Computed values

orthorhombic GeZrS3O [Amm2]; DFT (r2SCAN); DOS within ~0.2 eV of EF: 0.194 states/eV per atom
hexagonal HfFeGe [P-62m]; DFT (PBEsol); DOS within ~0.2 eV of EF: 0.574 states/eV per atom
hexagonal VSiC2 [P63mc]; SCAN; DOS within ~0.2 eV of EF: 0.463 states/eV per atom
hexagonal Mn3Fe3Sn2 [P-6m2], under biaxial strain of +3% in the (0001) plane; AM05 (remark: doubtful: the cell may not be fully relaxed); DOS within ~0.2 eV of EF: 1.010 states/eV per atom; degree of spin polarisation around EF: -27.11 %; maximum atom-resolved spin moment: 2.675 Bohr magnetons
rhombohedral PbZnGeS4 [R3m]; DFT-LDA; DOS within ~0.2 eV of EF: 0.357 states/eV per atom
rhombohedral Ni3ISn2N [R3m], -0.5% [1-100] uniaxial strain; DFT (PBEsol); DOS within ~0.2 eV of EF: 0.466 states/eV per atom; E_strained − E_unstrained: 0.068 meV atom⁻¹; axial stress under uniaxial loading (tensile positive): -0.227 GPa
T′-La2PdO4 [I4/mmm]; DFT (PBE); DOS within ~0.2 eV of EF: 0.255 states/eV per atom
orthorhombic TaNbAl6 [Cmmm]; DFT (PBE); DOS within ~0.2 eV of EF: 0.136 states/eV per atom
hexagonal ScBN2 [P-6m2]; DFT-LDA; DOS within ~0.2 eV of EF: 0.432 states/eV per atom; Fermi velocity averaged over the Fermi surface: 1.765 10⁵ m/s
trigonal AuBNCl [P3m1]; DFT (r2SCAN) (remark: doubtful); DOS within ~0.2 eV of EF: 0.279 states/eV per atom
rhombohedral Al3AsS3 [R3m]; DFT (PBE); DOS within ~0.2 eV of EF: 0.430 states/eV per atom
TaTe2, sheet; DFT (r2SCAN); DOS within ~0.2 eV of EF: 0.698 states/eV per atom
Zr3NbC4 [R-3m], +2% biaxial strain in the (0001) plane; DFT-LDA; DOS within ~0.2 eV of EF: 0.284 states/eV per atom
trigonal NbMoS2Se2 [P3m1], cell parameters taken from TiMoS2Se2; PBE+D3(BJ); DOS within ~0.2 eV of EF: 0.466 states/eV per atom
tetragonal SrRu2As2 [I4/mmm]; DFT (r2SCAN); DOS within ~0.2 eV of EF: 0.330 states/eV per atom
CoPtNi2Si4 [Pm], +2.4% biaxial strain in the (001) plane, other dimensions held; DFT (PBEsol); DOS within ~0.2 eV of EF: 0.299 states/eV per atom; E_strained − E_unstrained: 19.16 meV atom⁻¹; mean in-plane stress σ∥ (positive = tensile): 9.630 GPa